Simulation summary

DFT (PBEsol) gives the band of the rock of CH3 bonded to Si (the highest in wavenumber of 3 such; 3 modes per cell) at the reacting site before the step O-SiMe3* + MgCp2 → O-Mg(C5H5)* + Si(C5H5)Me3 (earlier: SiMe3(NMe2) binds at O-H and loses NMe2 as HNMe2) on α-cristobalite SiO2(101) with 4.9 single silanols per nm² (1.6 nm² cell) (remark: not checked against measurements) an infrared intensity per cell for polarization perpendicular to the surface of 48 km/mol.
DFT (PBEsol) gives the band of the O-H stretch of weakly hydrogen-bonded OH bonded to two Al (the lower in wavenumber of 2 such; one mode per cell) at the reacting site before the step O-SiMe3* + ZnEt2 → O-ZnEt* + SiMe3Et (earlier: SiMe3(NMe2) binds at O-H and loses NMe2 as HNMe2) on hydroxylated alpha-Al2O3 (0001) carrying 15.3 × 10¹⁴ bridging OH/cm² (simulation cell of 1.4 nm²) (remark: not checked against measurements; rough, from few k-points) an in-plane IR intensity per cell (x + y) of 47 km/mol.
DFT (PBEsol) predicts that the band of the Hf-N stretch of N bonded to two C and Hf (mixed with the symmetric Hf-C stretch of CH bonded to two C and Hf; the lower in wavenumber of 2 such; one mode per cell) at the reacting site after the step HfCp(NMe2)3 → Hf(C5H5)(NMe2)2* + NMe2* on clean silicon (100) surface with p(2×2) dimer buckling (simulation cell of 1.2 nm²) (remark: not checked against measurements; the product may have lower forms; rough, from few k-points) has an in-plane IR intensity per cell (x + y) of 11 km/mol.
r²SCAN+rVV10 gives the band of the symmetric Si-N stretch of N bonded to Hf and two Si (one mode per cell) at the reacting site before the step N-H* + N-Hf(NH2)3* → (N)2Hf(NH2)2* + NH3 (earlier: HfCl4 binds at N-H and loses Cl as HCl, then NH3 replaces the grafted group's Cl with NH2, releasing HCl (three times)) on β-Si3N4(0001) with 6.0 NH2/nm² and 6.0 NH/nm² (simulation cell of 1.5 nm²) (remark: not checked against measurements) an infrared intensity per cell for polarization perpendicular to the surface of 96 km/mol.
DFT (PBEsol) gives the band of the antisymmetric deformation of CH3 bonded to Al and Hf (the higher in wavenumber of 2 such; one mode per cell) at the reacting site after the step O-H* + AlMe3 → O-AlMe2* + CH4 on (-111) facet of monoclinic HfO2 hydroxylated to 2.3 terminal and 2.3 bridging OH sites per nm² (simulation cell of 1.3 nm²) (remark: not checked against measurements; the product may have lower forms) an infrared intensity per cell for polarization perpendicular to the surface of 0.0 km/mol.
DFT (PBEsol) gives the band of the skeletal bend at CH bonded to two C and Ru (mixed with the skeletal bend at CH bonded to two C and two Ru; antisymmetric Ru-C stretch of CH bonded to two C and Ru; the 4th highest in wavenumber of 4 such; one mode per cell) at the reacting site after the step RuCp2 → C10H9Ru* + H* (RuCp2 dissociates at a C-H bond of a ring) on pristine Ru(0001) slab (simulation cell of 1.0 nm²) (remark: not checked against measurements; the product may have lower forms) an infrared intensity per cell for polarization perpendicular to the surface of 0.0 km/mol.
DFT (PBEsol) predicts that the band of the Ga-O stretch of OH bonded to Ga and In (one mode per cell) at the reacting site before the step O-GaMe2* + H2O → O-GaMe(OH)* + CH4 (earlier: GaMe3 binds at O-H and loses Me as CH4) on amorphous InGaZnO4 with 6.9 OH/nm² (simulation cell of 1.2 nm²) (remark: not checked against measurements; one small patch, and a learned potential made the glass; noisy force constants; less sure, as it couples to atoms that were held; rough, from few k-points) has an in-plane IR intensity per cell (x + y) of 150 km/mol.